Q: What does MACE-MPA-0 (machine-learned potential) give for the (100) face of θ-alumina [No. 12] (thickness t = 17.4 Å)?
A: The surface energy is 0.63 J/m².
Measurements on Al2O3 (phase not stated) find a mean surface energy of 0.905 J/m² (face).